{"compound": "zinc-blende GaAs", "space_group": "F-43m", "system": "interstitial H, charge -1, no free-carrier scattering, 1e20 defects/cm³", "method": "HSE06 (partly with r²SCAN force constants) + T-matrix and Boltzmann transport", "remark": "the same calculation in r2SCAN missed its lab check on dopants that give free carriers; the defect's scattering is probably a little low; from a small supercell, whose images affect the defect strongly", "mean phonon-defect scattering rate from the force-constant change alone (0.5 THz) [ns⁻¹]": 0.038, "mean phonon-defect scattering rate from the force-constant change alone (1 THz) [ns⁻¹]": 0.89, "mean phonon-defect scattering rate from the force-constant change alone (1.5 THz) [ns⁻¹]": 17, "mean phonon-defect scattering rate from the force-constant change alone (2 THz) [ns⁻¹]": 79, "mean phonon-defect scattering rate from the force-constant change alone (3 THz) [ns⁻¹]": 42, "mean phonon-defect scattering rate from the force-constant change alone (4 THz) [ns⁻¹]": 96}
{"compound": "β-Ga2O3", "space_group": "C2/m", "system": "Al on Ga's site, tetrahedral Ga site, neutral, 1e20 defects/cm³", "method": "HSE06 (partly with r²SCAN force constants) + T-matrix and Boltzmann transport", "remark": "the same calculation in r2SCAN missed its lab check", "mean phonon-defect scattering rate from the force-constant change alone (1.5 THz) [ns⁻¹]": 0.038, "mean phonon-defect scattering rate from the force-constant change alone (2 THz) [ns⁻¹]": 0.18, "mean phonon-defect scattering rate from the force-constant change alone (3 THz) [ns⁻¹]": 0.87, "mean phonon-defect scattering rate from the force-constant change alone (4 THz) [ns⁻¹]": 7.2, "mean phonon-defect scattering rate from the force-constant change alone (6 THz) [ns⁻¹]": 8.2}